{"formula": "orthorhombic Fe2MoB4(001) surface", "sg": "Immm, orthorhombic", "case": "18.8 Å slab", "xc": "LDA (VWN)", "net spin moment [μ_B/atom]": 0.25}
{"formula": "orthorhombic PdCo3(100) surface", "sg": "Imm2, orthorhombic", "case": "5.1 Å slab", "xc": "DFT-PBEsol", "net spin moment [μ_B/atom]": 1.45}
{"formula": "rhombohedral Bi2MnTe4", "sg": "R-3m, rhombohedral", "xc": "DFT (LDA)", "net spin moment [μ_B/atom]": 0.71}
{"formula": "hexagonal FeNi(11-20) surface", "sg": "P-6m2, hexagonal", "case": "8.6 Å slab", "xc": "optB88-vdW", "net spin moment [μ_B/atom]": 1.67}